Computed values

HCl adsorbed on α-cristobalite SiO2(101) with 4.9 Cl per nm², coverage 0.61 per nm², intact
functional: r²SCAN+rVV10
shortest Cl-H···Cl hydrogen bond length, from the adsorbate's H to the acceptor: 2.42 Å
largest change in chlorine-hydrogen bond length on adsorption: 0.008 Å

benzaldehyde adsorbed on TiN(111), with a full layer of NH in the places of the next N, undissociated, 1.08 molecules/nm²
functional: r²SCAN+rVV10
remark: an idealized termination
closest H···O hydrogen-bonding contact, surface N-H as donor: 2.25 Å
largest change in carbon-oxygen bond length on adsorption: 0.017 Å
largest change in C-C bond length on adsorption: -0.014 Å

HCl adsorbed on β-Si3N4(0001) with 6.0 OH and 6.0 NH per nm², coverage 0.67 per nm², intact
functional: r²SCAN+rVV10
remark: the surface is metastable, as it has a lower form
shortest Cl-H···O hydrogen bond length, from adsorbate H to acceptor O: 1.68 Å
largest change in chlorine-hydrogen bond length on adsorption: 0.048 Å